DFT results

crystal, symmetry, system, functional, remark, result, measured
Sn3GeSe4, Pm, -, r²SCAN+rVV10, -, volume 26.4 Å³ per atom, -
Ba₂N₂O₂W, C2/m, -, r2SCAN, -, bulk modulus 72 GPa, -
ScTi5N4, Fddd, (001) surface, PBEsol, -, work function 3.24 eV, -
La₃LiSnTe₃, P2₁/m, -, r2SCAN, -, bulk modulus 37 GPa, -
scheelite-type NdO₄Ta, -, -, r2SCAN, 4f moments left out, magnetic moment 0.00 μB per atom, -
Ca2Co3O8, R-3m, -, r²SCAN+U, -, formation energy -1.72 eV per atom, -
CaO₆SiTe, P6̄c2, -, "r²SCAN+U, scaled to measurement", -, energy of Mn²⁺'s emission from r2SCAN+U 2.20 eV, -
Pb7SnTe8, Fm-3m, -, HSE06 with spin-orbit coupling, -, narrowing of HSE06's band gap by spin-orbit coupling 0.73 eV, -
AgGe₈IrPd₂₀Te₆, Cm, -, r2SCAN, -, volume 17.7 Å³ per atom, -
Ge₁₆Hf₁₅Y, Cm, -, r2SCAN, -, bulk modulus 132 GPa, -
KO₁₂Pb₃SnV₃, P3̄, -, r2SCAN, -, density 5.64 g/cm³; energy above competing phases 17 meV/atom; cohesive energy 5.16 eV/atom, -
BeHgTe₄Zn₂, P4̄m2, -, G0W0 with spin-orbit coupling, -, calculated band gap 1.71 eV, -
Sr2BeSb2, Pmmn, -, HSE06, -, calculated band gap 0.08 eV, -
BSe, P3̄m1, -, HSE06+D3, -, volume 15.6 Å³ per atom, -
Au₂PtSe₄, P2/m, -, r²SCAN+D4, -, volume 24.9 Å³ per atom, -
Pd₃Te₂, Cmcm, -, PBEsol, -, volume 19.2 Å³ per atom, -
GaN₂TiV₂, P6₃/mmc, compare: mixture, PBEsol, -, volume in PBEsol 10.64 Å³ per atom; formation energy in PBEsol -1.242 eV per atom; largest moment on an atom in PBEsol 0.00 μB, -
Na₂O₇Ti₃, P2₁/m, -, r2SCAN, -, shear modulus 46 GPa; Young's modulus 121 GPa, -
K5As4, P1, -, r²SCAN+rVV10, -, volume 34.8 Å³ per atom, -
MoSbSi₆₂, R3m, -, r2SCAN, the magnetic order is undecided, magnetic moment 0.02 μB per atom, -
Gd2O3, R-3c, -, r2SCAN, -, density 7.87 g/cm³; energy above competing phases 49 meV/atom; cohesive energy 6.99 eV/atom, "Gd2O3 (phase not stated): density = 7.407 g/cm³ (powder, 288 K, printed as relative density)"
Cu4Al6P16S, Fd-3m, -, r²SCAN+rVV10, -, bulk modulus 95 GPa, -
In(OH)2F, P21, (001) surface, r²SCAN+rVV10, -, semilocal ionisation energy 9.16 eV; semilocal electron affinity 5.90 eV, -
ordered SnSe₀.₅S₁.₅, R3̄m, -, r²SCAN+rVV10, -, magnetic moment 0.00 μB per atom, -